Calculated properties

We ran r2SCAN meta-GGA on NdCoGaH (space group P4/nmm) and found that its calculated density is 7.18 g/cm³, its energy above the lowest-energy combination of other phases is 97 meV/atom and its electronic DOS g(E_F) is 0.35 per eV per atom.

We ran r²SCAN+rVV10 on Cu2Al2Te3Se (space group C2) and found that its calculated density is 5.23 g/cm³, its energy above the lowest-energy combination of other phases is 13 meV/atom and its cohesion energy is 3.72 eV atom⁻¹.

When Al6Pt4Sm (space group P-6m2, no. 187) is calculated with MS2, the calculated density is 9.96 g/cm³ and the electronic DOS g(E_F) is 0.38 per eV per atom.

When Ta24W7Fe (space group Fm-3m) is calculated with r2SCAN meta-GGA, the calculated density is 17.12 g/cm³, the energy above the lowest-energy combination of other phases is 42 meV/atom and the cohesion energy is 7.88 eV atom⁻¹.

When Ce3SbAs2 (space group Immm, no. 71) is calculated with r²SCAN+rVV10, the calculated density is 6.46 g/cm³, the energy above the lowest-energy combination of other phases is 27 meV/atom, the cohesion energy is 5.23 eV atom⁻¹ and the electronic DOS g(E_F) is 0.75 per eV per atom.

We ran r²SCAN+rVV10 on Bi2Ca2Ra2S (space group I4/mmm, no. 139) and found that its calculated density is 6.22 g/cm³, its energy above the lowest-energy combination of other phases is -33 meV/atom and its cohesion energy is 3.78 eV atom⁻¹.

When TbH2Br (space group R-3m, no. 166) is calculated with rev-vdW-DF2, the calculated density is 6.36 g/cm³ and the energy above the lowest-energy combination of other phases is -18 meV/atom.

We ran r²SCAN+rVV10 on Cu2CdSiSe4 (space group Pmn21) and found that its calculated density is 5.48 g/cm³, its energy above the lowest-energy combination of other phases is -1 meV/atom and its cohesion energy is 3.60 eV atom⁻¹.

We ran r2SCAN meta-GGA on Al3Ca2Ge (space group Cm, no. 8) and found that its calculated density is 2.93 g/cm³, its energy above the lowest-energy combination of other phases is 79 meV/atom, its cohesion energy is 3.52 eV atom⁻¹ and its electronic DOS g(E_F) is 0.40 per eV per atom.

When CdSbO3 (space group R3, no. 146) is calculated with r²SCAN+rVV10, the calculated density is 7.02 g/cm³ and the cohesion energy is 3.94 eV atom⁻¹.

We ran r2SCAN meta-GGA on Ni2SrSi2N (space group I4/mmm, no. 139) and found that its calculated density is 5.27 g/cm³, its energy above the lowest-energy combination of other phases is 25 meV/atom, its cohesion energy is 5.03 eV atom⁻¹ and its electronic DOS g(E_F) is 0.32 per eV per atom.

We ran r2SCAN meta-GGA on Hg8Se7S (space group F-43m) and found that its calculated density is 7.81 g/cm³, its energy above the lowest-energy combination of other phases is 11 meV/atom, its cohesion energy is 1.77 eV atom⁻¹ and its electronic DOS g(E_F) is 0.01 per eV per atom.